{"formula": "H-elimination step cyclo[C(CH2CH3)CH2CH2CH2CH2]* → cyclo[C(CH2CH3)CH2CH2CH2CH]* + H* on a NiSi(111) slab with Ni/Si termination", "xc": "optB88-vdW//rev-vdW-DF2", "remark": "not checked against measurements", "surface reaction energy ΔE, each adsorbate in its own cell [eV]": -0.37}
{"formula": "silicon (space group Fd-3m) substitutionally doped with carbon to 3.9×10²⁰ atoms/cm³ (0.781 atomic percent)", "case": "periodically repeated neutral dopants, lattice constants fixed at the undoped r2SCAN values, no SOC", "xc": "DFT-r2SCAN", "remark": "the same calculation in HSE06 missed its lab check", "calculated ΔEg on doping (host-like band edges) [eV]": -0.006}
{"formula": "hydrogen interstitial (H_i) in a-In-Ga-Zn-O with In:Ga:Zn = 2:1:1", "case": "Fermi level at the conduction band edge, relative to ½H2", "xc": "DD-PBE0", "remark": "a learned potential made the glass; not checked against measurements; some of its traps are shallow in r2SCAN, and may ionise in a larger cell", "std. dev. of formation energy over sites, q = -1 [eV]": 0.45}
{"formula": "amorphous In-Ga-Zn-O (In:Ga:Zn = 2:1:3)", "case": "O atom (bonded to 1 In, 1 Ga and 2 Zn; 3.62 Å from the defect) at interstitial H (charge +1; as a hydroxyl; nearest metals Zn at 2.5 Å, Zn at 2.5 Å, In at 2.7 Å, Zn at 2.7 Å and In at 3.0 Å)", "xc": "HSE06 on r²SCAN geometries", "remark": "such values missed their lab check; a learned potential made the glass", "C_Q(¹⁷O) [MHz]": 2.44}
{"formula": "dissociation of adsorbed CH3C(C)CH3 into CH3C(C)CH2* and H* on Al-terminated Al3Ti(110)", "xc": "optB88-vdW//rev-vdW-DF2", "remark": "not checked against measurements", "surface reaction energy ΔE, each adsorbate in its own cell [eV]": 0.31}
{"formula": "amorphous Si3N4 with 4.3 NH2 and 4.3 NH per 100 Å² of surface", "case": "reaction N-H* + Ru(EtCp)2 → N-Ru(EtCp)* + EtCpH (Ru(EtCp)2 = bis(ethylcyclopentadienyl)ruthenium) at a full inhibitor layer of dichlorodimethylsilane (bound by SiMe2Cl2 + H* → SiC2H6Cl* + HCl; 2.6 per nm²), less one molecule per cell,, 1.16 nm² periodic slab, gas held at 10 Pa", "xc": "transition-state theory on r²SCAN+rVV10", "remark": "not checked against measurements; its edge-sharing tetrahedra may be unusually reactive; one patch of a glass that a learned potential made; the slab has a lower form; with estimated vibrations", "log10(r_net / s⁻¹) per site at 150 °C, competing reactions neglected": -23.4, "log10(r_net / s⁻¹) per site at 250 °C, competing reactions neglected": -19.2, "log10(r_net / s⁻¹) per site at 350 °C, competing reactions neglected": -16.3}
{"formula": "surface reaction IrF6(ads) + AlH3(ads) → IrF5(ads) + AlH3F(ads) on Ir(111)", "xc": "r²SCAN+rVV10//rev-vdW-DF2", "remark": "this method puts whole depositions too far uphill; a bond is so stretched that an adsorbate may be little more than its pieces", "surface reaction energy ΔE, each adsorbate in its own cell [eV]": -3.39}
{"formula": "gaseous SiH2F2", "case": "name: difluorosilane", "xc": "ωB97X-D3(BJ)", "ZPE [eV]": 0.629, "harmonic frequency of the softest vibrational mode [cm^-1]": 318, "harmonic wavenumber of the highest-frequency mode [cm^-1]": 2319}